Computed values

We ran r2SCAN on Hf2CoNiGe4 in Pm and found that its volume is 15 Å3/atom.
We ran HSE06 on trigonal As6BiK3Se12 in No. 147 and found that its calculated largest spacing between adjacent energy levels near the Fermi level is 2.152 eV and its calculated energy gap between occupied and unoccupied states is 2.152 eV.
We ran r2SCAN on a neutral Sn vacancy in anatase-type SnO2 in I41/amd (30-atom cell) and found that its calculated largest spacing between adjacent energy levels near the Fermi level is 1.314 eV and its calculated energy gap between occupied and unoccupied states is 0.000 eV. When undoped SnO2 (rutile, P42/mnm) is measured, the band gap is 3.59 eV (direct forbidden).
When the (100) surface plane of tetragonal AgLaOSe in No. 129 (d_slab = 6.1 Å) is calculated with LDA, the calculated energy gap is 0.6 eV.
We ran AM05 on the (11-20) surface of LaCo2 in P6/mmm (9.7 Å film) and found that its magnetization M is 0.6 Bohr magnetons per atom.
When the (010) surface plane of monoclinic La2SiZn in No. 11 (d_slab = 6.2 Å) is calculated with HSE06, the calculated energy gap is 0.0 eV.
When fluorine replacing oxygen in hexagonal La5OSi3 in No. 193 (on 1 of 4 sublattice sites) is calculated with PBEsol, the density of states within about 0.4 eV of the Fermi energy is 0.734 states/eV per atom.
We ran HSE06 on the (100) surface of AgIn2AsSe2 in I-4m2 (10.7 Å film) and found that its calculated direct gap Eg,dir is 0.193 eV.
We ran HSE06 on monoclinic CoInNiSb in No. 4 and found that its calculated energy gap is 0.0 eV.
We ran r2SCAN on monoclinic GaIn6La6Zn17 in No. 5 and found that its a-axis lattice constant is 13.91 angstrom, its b lattice parameter is 10.83 angstrom and its c lattice constant is 8.816 angstrom.
We ran HSE06 on a neutral C vacancy (site 1 of 3) in Sn3Ge8C3 in Cm (42-atom cell) and found that its density of states within about 0.4 eV of the Fermi energy is 0.135 states/eV per atom.
We ran vdW-DF on the (010) surface plane of orthorhombic AlO3Y in No. 26 (d_slab = 11.3 Å) (remark: doubtful: it includes the strain energy of another functional's geometry) and found that its surface formation energy is 1.4 J/m^2.
We ran r2SCAN on oxygen replacing nitrogen (next to 4 Hf and 2 Zr) in tetragonal HfN5TiZr3 in No. 107 (on 1 of 25 sublattice sites) and found that its a-axis lattice constant is 3.196 angstrom, its c lattice constant is 22.60 angstrom, its avg. dopant–NN distance (6 neighbors) is 2.357 angstrom and its change in cell volume per atom is 0.105 %.
We ran PBEsol+U+SOC on a (10-10)-cut slab of Cd2Sm (approximately 9 Å thick, with Li on the outermost Cd sites) and found that its workfunction is 3.3 eV.
We ran r2SCAN+rVV10 on trigonal CMo2 in No. 162 and found that its density of states within about 0.4 eV of the Fermi energy is 0.614 states/eV per atom.
When the (110) surface plane of tetragonal PdRuZr2 in No. 123 (d_slab = 9.1 Å) is calculated with HSE06 (remark: doubtful: it includes the strain energy of another functional's geometry), the surface formation energy is 1.6 J/m^2.
We ran PET-OMAD-S (machine-learned potential) on rhombohedral Mo3V2 in No. 166 and found that its B0 is 225 GPa.
When a two-dimensional crystal of Br6Ca2Mn is calculated with HSE06, the calculated largest spacing between adjacent energy levels near the Fermi level is 4.759 eV, the calculated energy gap between occupied and unoccupied states is 4.759 eV and the largest atomic spin magnetic moment is 4.683 μ_B.
We ran HSE12+SOC on the (100) surface of Li2TlAsS4 in I-42m (13.2 Å film) and found that its E_vac − E_CBM is 3.8 eV.
When trigonal C2Nb3P2Ti in No. 156 is calculated with PBEsol, the stiffness matrix element C33 is 406.9 GPa, the stiffness matrix element C44 is 210.0 GPa, the Hill-averaged Poisson ratio is 0.229, the polycrystalline longitudinal elastic wave velocity vl is 8.156 km/s, the vt (polycrystal) is 4.836 km/s and the Debye characteristic temperature from elastic data is 677.5 K.
When In3GaPSb3 in R3m is calculated with MS1, the density of states within about 0.4 eV of the Fermi energy is 0.053 states/eV per atom.
We ran PBEsol on triclinic Au2C3Se3 in No. 2 and found that its density is 7.309 g/cm³, its average distance from each atom to its closest neighbor is 1.869 angstrom, its a-axis lattice constant is 4.447 angstrom, its b lattice parameter is 8.582 angstrom, its c lattice constant is 9.035 angstrom and its average Se nearest-neighbor distance is 1.929 angstrom.
When lead replacing indium (next to 12 Cu, 3 In and 1 Mg) in trigonal Cu8In3Mg in No. 156 (on 1 of 9 sublattice sites) is calculated with PET-MAD-S 1.6 (machine-learned potential), the ΔE_sub is 0.7 eV.
When alpha′-Ag3In in Pm-3m is calculated with LDA, the density of states within about 0.4 eV of the Fermi energy is 0.325 states/eV per atom.
We ran r2SCAN+D3(BJ) on Sb substituting for Cd (site 4 of 4) in Cd4Zn3Te7 in Imm2 (1 in 8) (remark: doubtful) and found that its calculated largest spacing between adjacent energy levels near the Fermi level is 0.340 eV.
We ran PET-OMAD-S (machine-learned potential) on iodine replacing tellurium in rhombohedral Te3Ti2 in No. 148 (on 1 of 18 sublattice sites) and found that its ΔE_sub is 0.1 eV.
We ran r2SCAN on hexagonal FePd12Ti3 in No. 187 (remark: doubtful: the average over energy may be far from the value at the Fermi level itself, and can even change the other way) and found that its density of states within about 0.4 eV of the Fermi energy is 0.442 states/eV per atom and its spin polarization near the Fermi level is -15.82 %.
When SrNb2O6 in Pbam is calculated with r2SCAN, the electron effective mass m* is 0.76 mₑ.
We ran AM05 on hexagonal AuBaMg in No. 189 and found that its density of states within about 0.4 eV of the Fermi energy is 0.677 states/eV per atom.
We ran optB88-vdW on a (001)-cut slab of Ag4Cu5 (approx. thickness: 12 Å, orientation: {531} (parent cubic basis), substitution: Pt for outermost Ag) and found that its density of states within about 0.2 eV of the Fermi energy is 0.316 states/eV per atom.
When the (010) surface plane of monoclinic S6Y5 in No. 12 (d_slab = 11.5 Å) is calculated with HSE06, the density of states within about 0.2 eV of the Fermi energy is 0.325 states/eV per atom.
We ran HSE06 on neutral argon in an interstitial position in monoclinic As2BaO8Pt in No. 12 (supercell of 36 atoms) and found that its maximum host-atom displacement is 0.382 angstrom.